Simulation summary

Compound, Symmetry, System, Functional, Result
tetragonal ScGe(1 0 1) surface, No. 141, t_film = 7.6 Å, HISS, electronic density of states near the Fermi level (within about 0.2 eV) 0.428 states/eV per atom
rhombohedral MgVN2(10-10) surface, No. 166, t_film = 5.0 Å, r2SCAN, electronic density of states near the Fermi level (within about 0.2 eV) 0.170 states/eV per atom; spin polarisation near the Fermi level 34.01 %; largest local magnetic moment (spin contribution) 1.012 Bohr magnetons
tetragonal CoNiCu(1 0 0) surface, No. 129, t_film = 6.2 Å, LDA, electronic density of states near the Fermi level (within about 0.2 eV) 0.927 states/eV per atom; spin polarisation near the Fermi level -59.54 %; largest local magnetic moment (spin contribution) 1.845 Bohr magnetons
K2AlF6, -, "(10-10) film, approximately 10 Å thick, indexed in the ordered unit cell, with Na on the outermost K sites", PBEsol, electronic density of states near the Fermi level (within about 0.2 eV) 1.389 states/eV per atom
Hf3TaFe4, P4/mmm, -, PBEsol, electronic density of states near the Fermi level (within about 0.2 eV) 0.585 states/eV per atom; spin polarisation near the Fermi level 59.52 %; largest local magnetic moment (spin contribution) 0.613 Bohr magnetons
cubic ScRhCuAl(1 1 0) surface, No. 216, t_film = 6.5 Å, HISS, electronic density of states near the Fermi level (within about 0.2 eV) 0.460 states/eV per atom
tetragonal Ru3Ir2NiAl2(1 1 0) surface, No. 123, t_film = 7.7 Å, r2SCAN, electronic density of states near the Fermi level (within about 0.2 eV) 1.004 states/eV per atom
trigonal Ti6Bi2N(0001) surface, No. 164, t_film = 19.2 Å, r2SCAN+rVV10+SOC, electronic density of states near the Fermi level (within about 0.2 eV) 1.071 states/eV per atom
RhPd, -, "(0001) film, ~9 Å thick ({0001} of the parent hexagonal lattice), outermost Pd replaced by Au", r2SCAN, electronic density of states near the Fermi level (within about 0.2 eV) 1.141 states/eV per atom
Hf3Ru2Ir, P4/mmm, "(101) surface, 9.2 Å film", r2SCAN+SOC, electronic density of states near the Fermi level (within about 0.2 eV) 0.521 states/eV per atom
Pd2GeSi, P21, "(100) surface, 9.8 Å film", r2SCAN+rVV10, electronic density of states near the Fermi level (within about 0.2 eV) 0.295 states/eV per atom
rhombohedral CoNiCu2(11-20) surface, No. 166, t_film = 7.4 Å, TM, electronic density of states near the Fermi level (within about 0.2 eV) 0.754 states/eV per atom; spin polarisation near the Fermi level -47.77 %; largest local magnetic moment (spin contribution) 1.894 Bohr magnetons
rhombohedral SrNiCu2, No. 160, -, PBEsol, electronic density of states near the Fermi level (within about 0.2 eV) 0.464 states/eV per atom; average band velocity magnitude at E_F 5.317 10⁵ m/s; polycrystalline shear modulus in the Voigt-Reuss-Hill approximation 31.03 GPa; polycrystalline Young's modulus (Hill) 80.95 GPa; elastic tensor component C11 169.6 GPa; elastic tensor component C12 61.00 GPa
hexagonal ScZr2Zn6(10-10) surface, No. 191, t_film = 19.2 Å, LDA, electronic density of states near the Fermi level (within about 0.2 eV) 0.925 states/eV per atom
orthorhombic Mg3Ir2Cu(1 0 0) surface, No. 65, t_film = 8.6 Å, r2SCAN, electronic density of states near the Fermi level (within about 0.2 eV) 0.404 states/eV per atom
Pt5P2, C2/c, "(001) surface, 7.3 Å film", HSE06, electronic density of states near the Fermi level (within about 0.2 eV) 0.406 states/eV per atom